compound  space group  case  theory  result  expt.
PbBi4Te7  P-3m1  -  DFT-LDA  calculated lowest direct bandgap 0.278 eV  band gap = 0.2 eV
orthorhombic In1 K1 O1 Se1  Pmm2, orthorhombic  +2.4% [100] uniaxial strain  DFT (PBEsol)  longest In–neighbour distance in the first coordination sphere 2.140 Å; mean transverse strain ε_trans -0.451 %  -